First-principles data

Within LAK ΔSCF on r2SCAN geometries, a Ga atom (with a share of the trapped electrons; neighbours O at 1.90, 1.91, 1.97 and 2.34 Å; nearest metal Ga at 2.65 Å; 1.53 Å from the defect) at an O vacancy (charge 0; the missing O was bonded to 3 Ga; nearest metals Ga at 1.5 Å, Ga at 1.6 Å, Ga at 2.2 Å, Ga at 3.1 Å and Zn at 3.5 Å) in amorphous gallium zinc oxide with an atomic Ga:Zn ratio of 5:1 (remark: not checked against measurements; a learned potential made the glass) is found to have a Ga 2p XPS binding energy shift vs. the mean over Ga atoms in the defect-free film of -0.26 eV. Within HSE06 ΔSCF on r2SCAN geometries, a Ga atom (neighbours O at 1.88, 1.88, 2.04 and 2.05 Å; H at 1.55 Å; nearest metal Ga at 2.89 Å; 1.55 Å from the defect) at an O vacancy holding one H (charge -1; as H on metal; the missing O was bonded to 3 Ga; nearest metals Ga at 1.5 Å, Ga at 1.8 Å, Ga at 2.2 Å, Ga at 3.3 Å and Ga at 3.4 Å) in amorphous Ga<sub>2</sub>O<sub>3</sub> (remark: not checked against measurements; a learned potential made the glass; metals trap two of the electrons; without the cell's charged background, about 0.2 eV higher per unit of positive charge) is found to have a Ga 2p XPS binding energy shift vs. the mean over Ga atoms in the defect-free film of -0.53 eV. Within HSE06 ΔSCF on r2SCAN geometries, a Ga atom (neighbours O at 1.87, 1.88 and 1.89 Å; H at 1.55 Å; nearest metal Zn at 2.80 Å; 1.55 Å from the defect) at an O vacancy holding one H (charge +1; as H on metal; the missing O was bonded to 1 In and 2 Ga; nearest metals Ga at 1.6 Å, Ga at 2.8 Å, In at 2.8 Å, In at 2.9 Å and Zn at 3.2 Å) in amorphous In-Ga-Zn-O (In:Ga:Zn = 1:2:1) (remark: not checked against measurements; a learned potential made the glass; without the cell's charged background, about 0.2 eV higher per unit of positive charge) is found to have a Ga 2p XPS binding energy shift vs. the mean over Ga atoms in the defect-free film of -0.11 eV. A Ga atom (neighbours O at 1.83, 1.83 and 1.84 Å; H at 1.67 Å; nearest metal Ga at 2.98 Å; 1.67 Å from the defect) at an O vacancy holding one H (charge +1; as H on metal; the missing O was bonded to 3 Ga; nearest metals Ga at 1.9 Å, Ga at 2.2 Å, Ga at 2.5 Å, Ga at 3.4 Å and Ga at 3.4 Å) in amorphous In-Ga oxide (In:Ga = 1:5) was studied in r2SCAN ΔSCF (remark: not checked against measurements; a learned potential made the glass; includes a lasting rearrangement of the glass; without the cell's charged background, about 0.2 eV higher per unit of positive charge), where its Ga 2p XPS binding energy shift vs. the mean over Ga atoms in the defect-free film equals -0.02 eV.